DFT results

At the HSE06 ΔSCF on r2SCAN+rVV10 geometries level, an N atom (bonded to H and 2 C, and to Hf of the surface) of intact adsorbed HNMe2 on fluorinated monoclinic HfO2(-111) surface (18.3 F/nm²) (coverage = 0.76/nm2) (remark: its lab check passed, but had no case like this; the surface is metastable, as it has a lower form; a bond of the surface opens) shows a core-level N 1s binding energy (from the vacuum level of the adsorbate-free surface, calibrated to one measured line) of 406.25 eV.